DFT results

amorphous InGaZnO4, O atom (bonded to 4 In; 3.90 Å from the defect) at an O vacancy holding one H (charge -1; as H on metal; the missing O was bonded to 3 In and 1 Zn; nearest metals In at 2.1 Å, In at 2.1 Å, In at 2.4 Å, Zn at 2.4 Å and Zn at 3.0 Å) / r²SCAN (remark: not checked against measurements; a learned potential made the glass; it may ionize in a larger cell; metals trap two of the electrons, and in HSE06 such forms are almost never as stable as charge +1; without the cell's charged background, about 0.2 eV higher per unit of positive charge; with the core hole its sign may differ) / initial-state O 1s binding-energy shift (relative to its element's mean in the defect-free film): -0.38 eV / initial-state O 1s binding-energy shift (relative to the same atom without the defect): -0.02 eV